Simulation summary

At the HSE06 (relaxed in HSE06) level, N on O's site in amorphous In-Ga-Zn oxide (In:Ga:Zn = 2:1:1) (at an O site originally bonded to Ga at 1.84 Å, Zn at 1.86 Å, In at 2.14 Å) (remark: a learned potential made the glass; not checked against measurements, and a related check on crystals missed; one site in one model; includes a lasting rearrangement of the glass) shows a trap depth Ec − Et (1+/0) of 0.18 eV, a trap level Et − Ev (1+/1-) of 1.90 eV and a trap level Et − Ev (1+/0) of 2.28 eV.
At the r2SCAN-D4//ωB97X-D3(BJ) level, gaseous AlHMeCl (name: chlorohydrido(methyl)aluminium) (remark: not checked against measurements) shows an adiabatic electron affinity (EA_a) of 0.59 eV and an anion vertical detachment energy of 1.47 eV.
According to rev-vdW-DF2, Cl atom transfer from adsorbed SiCl2I to the Si-terminated NbSi2(10-12) surface, leaving SiClI* (remark: this method missed its lab check) has an activation barrier relative to the adsorbed reactant of 0.32 eV.
According to RPBE//rev-vdW-DF2, SiH on the (110) surface of molybdenum precovered with 14.3 silicon atoms per nm² (1.12 nm² cell) (remark: the same calculation in rev-vdW-DF2 missed its lab check on clean surfaces; the surface itself rearranges) has a ΔE_form (ref. SiH4(g) and H2(g)) of 0.05 eV and a change in adsorption energy relative to the clean surface (positive = weaker binding) of 1.25 eV.
According to HSE06 on r2SCAN geometries, an In atom (bonded to 5 O; to 6 O without the defect; 2.48 Å from the defect) at an O vacancy (charge +2; the missing O was bonded to 2 In and 1 Ga; nearest metals In at 2.5 Å, In at 2.6 Å, Ga at 2.6 Å, Ga at 3.2 Å and Zn at 3.2 Å) in InGaZnO4 (amorphous, quench rate = 3 K/ps) (remark: such values missed their lab check, which had only other elements; a learned potential made the glass) has a ¹¹⁵In quadrupolar coupling constant C_Q of -273 MHz.
At the r2SCAN+rVV10//rev-vdW-DF2 level, C6H6 adsorbed on W(110) (remark: the same calculation in rev-vdW-DF2 missed its lab check) shows a surface binding energy of the adsorbate, Eb (negative if bound) of -2.95 eV and a ΔE_form (ref. CH4(g) and H2(g)) of 4.32 eV.
At the BEEF-vdW on rescaled rev-vdW-DF2 geometries level, C replacing one Rh atom at a depth of 0.5 Å in Si-terminated RhSi(011) (MnP structure) (axes b < a < c, C relaxes off the site) (remark: the same calculation in rev-vdW-DF2 missed its lab check on pure metals; reference state: a whole plane shifted sideways, so it may depend on the slab's size) shows an energy change on moving the impurity to this site from an equivalent site 3.3 Å below the surface of -0.13 eV.
At the ωB97M-V/SMD//B3LYP-D4 level, the Si–C bond-breaking reaction of Si(CH2SiH3)2F-CH2SiH3 (a cluster modeling SiC or SiCO) with F⁻ in water (3 further explicit waters, etchant at 1 mol/L, associative path) (remark: this method missed its lab check; the change with temperature is unreliable) shows a largest free energy barrier at 80 °C measured from the reactants or any preceding minimum of 168.8 kJ mol⁻¹ and a log10 of the pseudo-first-order Eyring rate constant per bond in s⁻¹ at 80 °C and 1 mol/L etchant of -12.1.
According to DFT (r2SCAN), wurtzite ZnO with Be on 8.33% of the cation sites ((0001) film at +2% biaxial strain, one quasi-random Zn44Be4O48 cell) (remark: not checked against measurements) has a cell parameter a of 3.252 Å and a lattice parameter c of 5.034 Å.
According to transition-state theory on r2SCAN+rVV10 (no better than guessing on published processes), the initial uptake of tetrakis(dimethylamido)hafnium after the inhibitor butylphosphonic acid (100 Pa; a full layer wherever it stays) on bare C54-TiSi2(001) versus amorphous HfO2 with 6.7 OH per nm² (precursor at 10 Pa) (remark: this method missed its lab check on sticking probabilities; first steps on ideal surfaces, not a film's selectivity; one patch of a glass that a learned potential made; the slab has a lower form; this approach missed its lab check on selectivity; uptake on HfO2 is rough; uptake on TiSi2(001) is rough) has a log10 of the uptake rate ratio, TiSi2(001) versus HfO2, 150 °C of 1.2, a log10 of the uptake rate ratio, TiSi2(001) versus HfO2, 250 °C of 1.2 and a log10 of the uptake rate ratio, TiSi2(001) versus HfO2, 350 °C of 1.1.
At the r2SCAN+rVV10//rev-vdW-DF2 level, the reaction NHN* → N2* + H* on Ni(111) (remark: not checked against measurements) shows a ΔE of reaction with adsorbates at infinite separation of -1.26 eV.
According to scalar-relativistic r2SCAN, the technetium–iodine neutral-atom pair in isolation (lowest electronic state found, the interaction energy over the bare nuclei's repulsion) (remark: not checked against measurements) has a Coulomb screening factor for atoms 0.35 Å apart of 0.0929, a Coulomb screening factor for atoms 0.4 Å apart of 0.0731, a Coulomb screening factor for atoms 0.45 Å apart of 0.0593, a Coulomb screening factor for atoms 0.5 Å apart of 0.0491, a Coulomb screening factor for atoms 0.6 Å apart of 0.0337 and a Coulomb screening factor for atoms 0.7 Å apart of 0.0227.
At the r2SCAN+rVV10//rev-vdW-DF2 level, the reaction SiN(CH3)2* + H* → HN(CH3)2* + Si* on Mo/Si-terminated tetragonal MoSi2(110) (remark: the same calculation in rev-vdW-DF2 missed its lab check) shows an activation energy relative to the separately adsorbed reactants of 1.39 eV.
At the PBE0-D3(BJ)//ωB97X-D3(BJ) level, the gas-phase dissociative electron attachment e⁻ + IrCp(CO)(PH3) → Ir(CO)(PH3) + Cp⁻ (remark: not checked against measurements) shows an Eth (thermochemical, 0 K) of 2.16 eV.
At the optB88-vdW//rev-vdW-DF2 level, the (100) surface of nickel silicide NiSi in Pnma, No. 62 (outer planes as cut: Ni/Ni/Si/Si at depths of 0.0/0.1/1.0/1.7 Å, axes: 5.2 × 3.4 × 5.6 Å) (remark: not checked against measurements) shows an E_surf (at mid-range chemical potentials) of 2.5 J m-2.
According to RPBE ΔSCF on r2SCAN+rVV10 geometries, a Cl atom (bonded to Al and 2 Ru of the surface) of reacted ClF3 (split into Cl (on Al and Ru), F (on Al and Ru) and 2 × F (on Al)) on bare RuAl (110) substrate (coverage 1.00 per nm²) (remark: not checked against measurements; other products may be lower) has a XPS chemical shift of Cl 2p3/2 vs. Cl bonded to 3 F in ClF3(g) (adsorbate-free surface work function added) of -9.06 eV.